formula & space group & case & method & remark & result \\
\hline
saddle point for the gas-phase RhF₆ + CH₃CH₂OH → Rh(CH₃CH₂O)F₅ + HF protonolysis reaction & - & doublet path, step 1 of 2 & ωB97X-D3(BJ) & spin-contaminated & abs(ν_imag) 166 cm⁻¹; F···O separation in the additional bonding contact between the reactants 2.19 angstrom; Mayer bond index of the additional F–O bond joining the two reactants 0.20; Hirshfeld group charge Q of the atoms originating from the first reactant -0.58 e; total spin population on the atoms of the first reactant 1.84 \\
α-AlF₃(011̄2) plus one AlF₃ unit & - & added Al atom (originally bonded to 5 F) carrying 3 OH (the surface has 3 F fewer), 1.92 nm² slab cell & r²SCAN+rVV10 & a state is an ion pair, not a neutral adsorbed molecule & Bader charge of the Al atom 2.60 e; total ligand charge by Bader partitioning -2.55 e; outward atomic displacement of Al 0.15 angstrom; number of unbroken bonds between the Al atom and the surface 0 \\
NH₂/NH-terminated β-Si₃N₄(0001) (6.0 and 6.0 nm⁻², respectively) & - & reaction NH2* + H2O2 → OOH* + NH3 (surface group's replacement), A_cell = 1.50 nm² & RPBE//r²SCAN+rVV10 & not checked against measurements; a higher saddle may lie on the way; the saddle covers only part of the step & intrinsic activation energy (adsorbed state to transition state) 1.75 eV; barrier height measured from the separated reactants 1.52 eV; Ea,rev (from adsorbed products) 1.89 eV \\
dissociation of adsorbed RhF₆ into adsorbed RhF₅ and F on Zn-precovered Rh(111) (15.9 Zn atoms per nm²) & - & slab cell with a surface area of 1.01 nm² & optB88-vdW//rev-vdW-DF2 & the same calculation in rev-vdW-DF2 missed its lab check on clean surfaces' barriers; it may split as it lands; further bonds break past the saddle & forward activation barrier from the adsorbed reactant 0.23 eV \\
TaN & P-62m & Fe migration by the interstitial mechanism & r2SCAN & not checked against measurements; may not be converged with the cell's size; a lower path may be missing & solution energy at the highest saddle point, relative to bulk Fe 8.33 eV \\
Ge(100)-(2×1), with one OH and one H on each dimer, and every OH on the same side of the row & - & etch step (*Ge)2(*GeH)Ge(OH) + H2O(g) + H2O(g) → (*Ge)(*GeH)Ge(OH)2 + *GeH + H2O(g) (H2O breaking the Ge-Ge back bond, with a second H2O as the proton's relay), at the Ge that starts bonded to O at 1.80, Ge at 2.44, Ge at 2.45 and Ge at 2.52 Å, whose 2.45 Å bond breaks, 1.28 nm² cell & HSE06-D3(BJ)//r²SCAN+rVV10 & not checked against measurements & energy change on co-adsorbing the two unreacted molecules (negative means bound) -1.33 eV; ΣE(isolated products) − ΣE(isolated reactants) 0.36 eV; energy of reaction from infinitely separated reactants to surface-bound products prior to desorption -0.10 eV; desorption energy of the gas-phase product 0.46 eV \\
wurtzite ZnO & - & Rh atom occupying a Zn lattice site, lowest formation energy configuration for each q & r2SCAN & not checked against measurements & P_min (q = +2, EF at VBM), lowest principal value of the elastic dipole tensor Pij (P > 0 for expansion) 6.1 eV; middle eigenvalue of the elastic dipole tensor, charge state +2, EF at the valence band maximum (positive for lattice expansion) 9.6 eV; largest principal value of the elastic dipole tensor in charge state +2 with the Fermi level at the VBM (positive for lattice expansion) 14.6 eV \\
γ-InSe (R3m) with 6.25 at.% of the Se sublattice occupied by N (1.1×10^21 cm^-3) & - & layered bulk, periodic neutral impurities, site with 3 In neighbors in the layer's upper half (z), cell held at the host r2SCAN+rVV10 lattice, point group 3m at the dopant, SOC neglected & r²SCAN on r²SCAN+rVV10 geometries & not checked against measurements; another form is close in energy, and other methods may prefer it; its carriers are neither clearly free nor bound; the valence band edge is ill-defined & calculated centre of gravity of the minority-spin impurity band in the band gap above the top of the valence band 0.25 eV; calculated lowest energy of the in-gap impurity band in the minority-spin channel with respect to the valence band edge -0.05 eV; calculated minority-spin in-gap impurity band maximum above the valence band edge 0.35 eV; minority-spin in-gap impurity band filling 1 %; dopant (N) contribution to the spin-minority defect band in the gap 41 %; proportion of the impurity-induced minority-spin gap states on the nitrogen atom's nearest neighbours 9 % \\
vapor-phase ligand metathesis of HfHCl₃ with AlH₃ giving HfH₂Cl₂ and AlH₂Cl & - & - & r²SCAN-D4//ωB97X-D3(BJ) & not checked against measurements & ΔH of reaction at 298 K 50.2 kJ mol⁻¹ \\
dissociation of adsorbed SiCl₂I₂ into adsorbed SiCl₂I and I on Ni/Si-terminated NiSi(010) (b < a < c setting) & - & - & optB88-vdW//rev-vdW-DF2 & not checked against measurements & ΔEr (each adsorbed species calculated separately) -1.45 eV \\
diamond cubic Si & #227 & substitutional Ga atom neighboring a substitutional Sb atom, lowest formation energy configuration for each q & HSE06 & - & relaxation volume in charge state 0 14.5 Å³; strain derivative of the formation energy in charge state 0 under tensile biaxial strain in the (001) plane -111 meV/%; minimum ∂E_form/∂ε over orientations, uniaxial tension along [110] with lateral relaxation, charge state 0 -54 meV/%; maximum ∂E_form/∂ε over orientations, uniaxial tension along [110] with lateral relaxation, charge state 0 -50 meV/% \\
rock-salt MgO & - & B atom occupying a Mg lattice site neighboring a F atom occupying an O lattice site, charge -1, spin 1/2, about Cs symmetry, nucleus: O with 5 Mg at 1.98 to 2.06 Å, 3.24 Å from the atom with the most spin & r²SCAN on HSE06 geometries & - & ¹⁷O quadrupolar coupling constant CQ 1.47 MHz; integrated spin magnetization in the atom's Voronoi volume 0.013 electrons \\
MoOCl4 adsorbed on Si-terminated tetragonal MoSi2(112) precovered with 3.2 N(CH3)2 per nm² & - & 1.24 nm² cell & rev-vdW-DF2 & - & shortest adsorbate-to-substrate Mo–Si bond distance 2.77 angstrom; shortest bond between an Mo atom of the adsorbate and an Mo atom of the surface 3.22 angstrom; shortest adsorbate-to-substrate Cl–Si bond distance 2.23 angstrom; shortest adsorbate-to-substrate O–Si bond distance 1.70 angstrom; longest intra-adsorbate Mo-Cl bond length 2.63 angstrom; intra-adsorbate Mo–O bond length 1.89 angstrom \\
cubic BN & - & Cu atom occupying a B lattice site, spin state with total moment 2 μB for defect charge 0 and 1 μB for defect charge -1, metastable form of the defect at charge 0 & HISS & the carrier changes its orbital on the way; from an extrapolated curve; such barriers missed their lab check, and real ones can be far lower & classical hole-capture energy barrier from the crossing of the configuration-coordinate curves, initial charge -1 1.54 eV \\
amorphous Ga-Zn oxide (Ga:Zn = 1:1) & - & O atom (of a hydroxyl; neighbours Zn at 1.95 Å (which has 4 O), Zn at 1.95 Å (4 O), Zn at 2.35 Å (4 O); H at 0.970 Å; 0.97 Å from the defect) at interstitial H (charge +1; as a hydroxyl; nearest metals Zn at 2.3 Å, Zn at 2.4 Å, Zn at 2.5 Å, Zn at 2.8 Å and Zn at 3.2 Å) & LAK with a full core hole on r²SCAN geometries & such values missed their lab check; a learned potential made the glass & O K-edge NEXAFS onset shift referenced to the same atom without the defect 1.92 eV; centre-of-gravity shift of the O K-edge absorption spectrum with respect to the same atom in the defect-free cell 0.73 eV \\
hexagonal 4H-SiC(112̄0), initially bare, with H adsorbed at 14.9 per nm² & - & 1.07 nm² slab cell & r²SCAN+rVV10 & - & mean Bader charge per added hydrogen atom bonded to 1 C 0.03 e; d(H-C), mean for added H bonded to 1 C 1.097 angstrom \\
sublimation Hf2(C8H14NO2)2(OiPr)6(s) → Hf2(C8H14NO2)2(OiPr)6(g) (C8H14NO2 has SMILES COCCN=C(C)C=C(C)[O-]) & - & P1̄ molecular crystal, 1 f.u. per primitive unit cell, hypothetical packing using the Zr analogue as template & r²SCAN+rVV10//rev-vdW-DF2 & the same calculation in rev-vdW-DF2 missed its lab check on differences between like compounds & static sublimation energy without vibrational contributions 206.1 kJ mol⁻¹; Δ_subH at 298 K 203.3 kJ mol⁻¹ \\
the transition state of the gas-phase oxidative addition Rh(hfac)(CO)2 + SiH2Cl2 → Rh(SiH2Cl)(hfac)Cl(CO)2 & - & singlet path; hfac: hexafluoroacetylacetonate & ωB97X-D3(BJ) & - & abs(ν_imag) 114 cm⁻¹; Hirshfeld group charge Q of the atoms originating from the first reactant 0.10 e \\
(101) surface of α-cristobalite SiO₂ with 4.9 Q³ silanols/nm² & - & band of the Hf-Cl stretch of Cl bonded to Hf (2 modes per cell) at the reacting site after the step O-HfCl3* + tBuOH → O-HfCl2(OtBu)* + HCl (earlier: HfCl4 binds at O-H and loses Cl as HCl), 1.6 nm² per periodic cell & r²SCAN+rVV10 & not checked against measurements; the product may have lower forms; less sure, as it couples to atoms that were held & IIR per cell (E ⊥ surface) 25 km/mol \\
amorphous In-Ga-Zn oxide (In:Ga:Zn = 3:2:1) & - & O atom (bonded to 2 In and 1 Ga at 1.91 to 2.17 Å), defect-free, quenched sample 5 & r²SCAN with semicore states & such values missed their lab check; a learned potential made the glass & ¹⁷O quadrupolar coupling constant C_Q 2.24 MHz \\
interstitial chlorine just below the tungsten (110) surface & - & Cl areal density 1.8 nm⁻², energetically preferred site between 2.15 and 4.3 Å deep & BEEF-vdW on rescaled rev-vdW-DF2 geometries & the same calculation in rev-vdW-DF2 missed its lab check on pure metals; metastable, as a structure with a displaced host atom lies over 1 eV lower & absorption energy E_abs of Cl referenced to HCl(g) − 1/2 H₂(g) (negative when exothermic) 8.65 eV \\
Mg/W co-substituted Pca2₁ HfO₂ (Mg on 6.25% of cation sites, W on 6.25% of cation sites) & - & 0 GPa, Hf₂₈Mg₂W₂O₆₄ quasirandom supercell, single configuration & r²SCAN+rVV10 & - & average QTAIM atomic charge of Mg 1.77 e; average QTAIM atomic charge of Hf 2.73 e; average QTAIM atomic charge of W 3.14 e; average QTAIM atomic charge of O -1.35 e \\
aminated monoclinic HfO2(001), with 3.8 bridging NH2 and 3.8 bridging OH per nm² & - & band of the Hf-N stretch of NH bonded to three Hf (mixed with the antisymmetric Hf-O stretch of O bonded to three Hf; skeletal bend at Hf bonded to N and five O; the lower in wavenumber of 2 such; one mode per cell) at the reacting site after the step N-H* + HfCl4 → N-HfCl3* + HCl, 1.1 nm² cell & PBEsol & not checked against measurements; the product may have lower forms; less sure, as it couples to atoms that were held; rough, from few k-points & infrared band strength per cell, summed over the two in-plane axes 390 km/mol \\
Ir & #225 & decohesion between adjacent (110) planes, fracture between adjacent planes of atoms initially 1.36 Å apart & RPBE on rescaled r²SCAN geometries & not checked against measurements; may be of another magnetic state & work of cleavage into two relaxed (1×1) surfaces 5.31 J/m²; unrelaxed work of separation (both surfaces combined) 5.70 J/m²; ideal cleavage strength (rigid separation, estimated at the opening where the r2SCAN stress peaks) 36.0 GPa \\